Q: What does BEEF-vdW give for Ba2AuO2Br in R-3m?
A: The elastic tensor component C33 is 58.06 GPa, the elastic tensor component C44 is 11.10 GPa, the Poisson's ratio (Hill) is 0.339, the longitudinal sound velocity vl (polycrystalline) is 3.109 km/s, the aggregate shear-wave velocity VS is 1.536 km/s and the Debye characteristic temperature from elastic data is 168.4 K.

Q: What does mBEEF give for HgIn4As4Te in R3m (remark: doubtful: it includes the strain energy of another functional's geometry)?
A: The enthalpy of formation is -0.30 eV per atom.